First-principles data

Compound	Space group	Case	Functional	Remark	Result
Ni$_3$Si	Pm-3m, no. 221	+2% (110) biaxial strain, out-of-plane dimension fixed	DFT (r2SCAN)	-	mean nearest-neighbour (NN) spacing 2.450 Å; smallest first-neighbour distance of silicon 2.450 Å; longest Si bond length in the first coordination shell 2.499 Å
Mg$_3$WAu$_{12}$	P4/mmm, no. 123	constrained to the Mg$_3$WPt$_{12}$ lattice	DFT (r2SCAN)	-	mean nearest-neighbour (NN) spacing 2.777 Å; average distance from the Au site to its 12 nearest neighbors 2.781 Å
Sc4ZrO	C2/c	+4.5% uniaxial strain along [100], other dimensions held	DFT (r2SCAN)	-	mean nearest-neighbour (NN) spacing 2.429 Å; smallest first-neighbour distance of scandium 2.232 Å; longest Sc bond length in the first coordination shell 2.317 Å
ilmenite-type ZnGeO3	R-3	+4.5% shear strain between [1-100] and [0001]	hybrid DFT (HSE06)	-	mean nearest-neighbour (NN) spacing 1.890 Å; smallest first-neighbour distance of zinc 1.985 Å; longest Zn bond length in the first coordination shell 2.020 Å
In$_2$Al$_3$P$_4$Sb	Imm2, no. 44	constrained to the In$_2$Al$_3$As$_4$Sb lattice	DFT (r2SCAN)	-	mean nearest-neighbour (NN) spacing 2.490 Å; average distance from the P site to its 4 nearest neighbors 2.545 Å
NaCl-type GaTe	-	+1.5% strain along the [001] axis, no transverse cell relaxation	DFT (r2SCAN)	-	mean nearest-neighbour (NN) spacing 2.930 Å; smallest first-neighbour distance of tellurium 2.930 Å; longest Te bond length in the first coordination shell 2.974 Å
Ba2ZnWO6	Fm-3m	on the lattice of Sr2ZnWO6	DFT (r2SCAN)	-	mean nearest-neighbour (NN) spacing 2.110 Å; average distance from the Ba site to its 12 nearest neighbors 2.817 Å
tetragonal YOF	-	constrained to the PuOF lattice	DFT-PBEsol	-	mean nearest-neighbour (NN) spacing 2.371 Å; average distance from the Y site to its 8 nearest neighbors 2.419 Å
ordered Cd$_{0.5}$Mg$_{0.5}$S	I-42d, no. 122	constrained to the PbMgS$_2$ lattice	hybrid DFT (HSE06)	-	mean nearest-neighbour (NN) spacing 2.624 Å; average distance from the Cd site to its 4 nearest neighbors 2.691 Å
Au$_3$AsS$_3$Te	R3m, no. 160	constrained to the Ag$_3$AsS$_3$Te lattice	DFT-PBEsol	-	mean nearest-neighbour (NN) spacing 2.396 Å; average distance from the Au site to its 4 nearest neighbors 2.662 Å
Ti$_6$Co$_5$Ir	Immm, no. 71	+2% strain along the [010] axis, no transverse cell relaxation	DFT-PBEsol	-	mean nearest-neighbour (NN) spacing 2.565 Å; smallest first-neighbour distance of iridium 2.618 Å; longest Ir bond length in the first coordination shell 3.027 Å
AgPd$_2$Zn	Fm-3m, no. 225	constrained to the MgPd$_2$Zn lattice	DFT (r2SCAN)	-	mean nearest-neighbour (NN) spacing 2.671 Å; average distance from the Ag site to its 8 nearest neighbors 2.671 Å
BaTiO3	Amm2	+3% shear strain between [010] and [100]	hybrid DFT (HSE06)	-	mean nearest-neighbour (NN) spacing 2.045 Å; smallest first-neighbour distance of barium 2.750 Å; longest Ba bond length in the first coordination shell 2.995 Å
1T-PdSe$_2$	-	+2% strain along the [1-100] axis, no transverse cell relaxation	DFT (r2SCAN)	-	mean nearest-neighbour (NN) spacing 2.534 Å; smallest first-neighbour distance of selenium 2.534 Å; longest Se bond length in the first coordination shell 2.546 Å
Rb$_2$O$_8$IBr	I-4m2, no. 119	constrained to the Cs$_2$O$_8$IBr lattice	DFT (r2SCAN)	-	mean nearest-neighbour (NN) spacing 1.942 Å; average distance from the Rb site to its first coordination shell 3.273 Å
PtSe2Te2V	Cm	spins up-up-down	rVV10	-	mean nearest-neighbour (NN) spacing 2.555 Å
CaPdAu	Imma, no. 74	constrained to the CaPdCu lattice	DFT-PBEsol	-	mean nearest-neighbour (NN) spacing 2.735 Å; average distance from the Au site to its 6 nearest neighbors 2.602 Å
Pt$_5$Zn$_3$	R-3m, no. 166	constrained to the Pt$_5$Au$_3$ lattice	DFT (r2SCAN)	-	mean nearest-neighbour (NN) spacing 2.824 Å; average distance from the Zn site to its 12 nearest neighbors 2.832 Å
alpha-CsReO$_4$	I4$_1$/amd, no. 141	pressurized to 2 GPa	DFT-PBEsol	doubtful	mean nearest-neighbour (NN) spacing 1.933 Å
C$_2$H$_6$Cl$_5$TaTe	Cmc2$_1$, no. 36	[010], [001] shear strain component = +1.8%	HSE06+D3	-	mean nearest-neighbour (NN) spacing 1.647 Å; smallest first-neighbour distance of tellurium 2.121 Å; longest Te bond length in the first coordination shell 2.121 Å
B$_6$P$_5$As	Cm, no. 8	[001], [010] shear strain component = +1.12%	DFT (r2SCAN)	-	mean nearest-neighbour (NN) spacing 1.962 Å; smallest first-neighbour distance of boron 1.936 Å; longest B bond length in the first coordination shell 2.055 Å
Lu$_2$S$_3$	Pnma, no. 62	+2% strain along the [001] axis, no transverse cell relaxation	DFT (r2SCAN)	-	mean nearest-neighbour (NN) spacing 2.721 Å; smallest first-neighbour distance of sulfur 2.694 Å; longest S bond length in the first coordination shell 2.828 Å
Ge3Si13	R3m	on the lattice of Sn3Si13	DFT (r2SCAN)	-	mean nearest-neighbour (NN) spacing 2.438 Å; average distance from the Ge site to its 4 nearest neighbors 2.466 Å
Ca$_2$LaYGa$_4$Si$_4$	C2/m, no. 12	constrained to the Ca$_2$LaYAl$_4$Si$_4$ lattice	DFT (r2SCAN)	-	mean nearest-neighbour (NN) spacing 2.650 Å; average distance from the Ga site to its 3 nearest neighbors 2.434 Å